Calculated properties

PBEsol+SOC run on MnTe4Ti (space group #164), external pressure of 1.5 GPa finished: magnetic moment = 0.46 μB per atom
HSE06 run on Co3Ni2Rh (space group #123) (remark: doubtful: it relaxed to a cell whose proportions differ from the given one's by over 8%) finished: magnetic moment = 1.44 μB per atom
LDA run on GaO8V3 (space group #8), uniaxial strain ∥ [010]: -1.2% finished: magnetic moment = 0.17 μB per atom
PBEsol run on CrFeW2 (space group #225) finished: magnetic moment = 0.42 μB per atom
LDA run on FePSe (space group #31) finished: magnetic moment = 0.22 μB per atom
r²SCAN run on Cs2LiMn2NaTe4 (space group #21) (remark: not the ground state) finished: magnetic moment = 1.00 μB per atom
TPSS run on AgCoNi (space group #107) finished: magnetic moment = 0.79 μB per atom
LDA (VWN) run on HfVS2Te2 (space group P-6m2), on the lattice of HfMoS2Te2 finished: magnetic moment = 0.12 μB per atom
AM05 run on BCo2Ga2La (space group #123) finished: magnetic moment = 0.24 μB per atom
WC run on NiCN2 (space group R-3m) finished: magnetic moment = 0.00 μB per atom
HSE06+D3(BJ) run on O2V (space group #194) finished: magnetic moment = 0.33 μB per atom
r2SCAN+SOC run on MnIr3 (space group Pm-3m) finished: magnetic moment = 0.62 μB per atom
r²SCAN run on FeOPdTe (space group #129), uniaxial strain ∥ [110]: -1% (remark: doubtful: it relaxed to a cell whose proportions differ from the given one's by over 8%) finished: magnetic moment = 1.08 μB per atom
r2SCAN+D3(BJ) run on N2VZr (space group #51), fixed ZrTiN2 cell finished: magnetic moment = 0.32 μB per atom
HSE06 run on Heusler Ni2SnV finished: magnetic moment = 0.60 μB per atom
LDA run on Ni5Si (space group #65) finished: magnetic moment = 0.00 μB per atom